CoPdNi₂ in P3m1, No. 156 was studied in PBEsol, where its longitudinal speed of sound in a polycrystal equals 5.732 km/s, its transverse speed of sound in a polycrystal equals 2.883 km/s and its elastic Debye temperature equals 424.5 K.
Within EAM (force field), MgZrPtAg in F-43m is found to have a longitudinal speed of sound in a polycrystal of 4.539 km/s, a transverse speed of sound in a polycrystal of 1.931 km/s and an elastic Debye temperature of 245.1 K.
ordered HfSi₀.₂₅Ge₀.₇₅ in Pm3̄m, No. 221 was studied in PBEsol, where its longitudinal speed of sound in a polycrystal equals 4.260 km/s, its transverse speed of sound in a polycrystal equals 2.105 km/s and its elastic Debye temperature equals 262.4 K.
Within r²SCAN, Ba₃Sr₃Ir₃Al₂Ga in Cm, No. 8 is found to have a longitudinal speed of sound in a polycrystal of 2.534 km/s, a transverse speed of sound in a polycrystal of 1.169 km/s and an elastic Debye temperature of 119.8 K.